cesium hexafluoroiodate(V) in R-3m, rhombohedral; DFT-r2SCAN; mass per unit volume 3.829 g/cc; mean nearest-neighbor separation 2.161 Å; average nearest-neighbor distance at the 6-coordinate I site 1.996 Å
strontium tungsten oxide in P2/c, monoclinic; DFT-PBEsol; mass per unit volume 6.706 g/cc; mean nearest-neighbor separation 1.946 Å; lattice parameter a 5.407 Å; b lattice parameter 5.790 Å; c-axis lattice parameter 5.331 Å; angle β between the conventional lattice vectors a and c 95.42 degrees [measured: SrWO4 (scheelite, I41/a): density 6.35 g/cm³ (calculated from X-ray cell)]
NaAg2BiBrCl5 in P1; DFT-r2SCAN; mass per unit volume 4.375 g/cc; mean nearest-neighbor separation 2.692 Å; lattice parameter a 6.986 Å; b lattice parameter 6.992 Å; c-axis lattice parameter 7.394 Å; Br–neighbour distance averaged over the 4 closest atoms 2.884 Å
Hf6Se5S in P-62m, hexagonal; DFT-r2SCAN; mass per unit volume 11.00 g/cc; mean nearest-neighbor separation 2.675 Å; lattice parameter a 5.947 Å; c-axis lattice parameter 7.379 Å; Se–neighbour distance averaged over the 6 closest atoms 2.721 Å; S–neighbour distance averaged over the 6 closest atoms 2.648 Å
Sc3SbBi2 in P-3m1, trigonal; DFT-r2SCAN; mass per unit volume 7.031 g/cc; mean nearest-neighbor separation 2.973 Å; lattice parameter a 4.216 Å; c-axis lattice parameter 10.35 Å; average nearest-neighbor distance at the 6-coordinate Sc site 2.984 Å
titanium(IV) sulfide in Pbca, orthorhombic; DFT-r2SCAN; mass per unit volume 3.574 g/cc; mean nearest-neighbor separation 2.370 Å; lattice parameter a 5.878 Å; b lattice parameter 11.63 Å; c-axis lattice parameter 6.091 Å; average nearest-neighbor distance at the 7-coordinate Ti site 2.505 Å [measured: TiS2 (C6, P-3m1): density 3.27 g/cm³]
V9Ti2Re in Cmmm, orthorhombic; DFT-PBEsol; mass per unit volume 7.554 g/cc; mean nearest-neighbor separation 2.552 Å; lattice parameter a 4.212 Å; b lattice parameter 12.89 Å; c-axis lattice parameter 5.993 Å; Re–neighbour distance averaged over the 8 closest atoms 2.601 Å
LaCu4In in F-43m; DFT-r2SCAN; mass per unit volume 8.458 g/cc; mean nearest-neighbor separation 2.730 Å; lattice parameter a 7.361 Å; average nearest-neighbor distance at the 16-coordinate La site 3.088 Å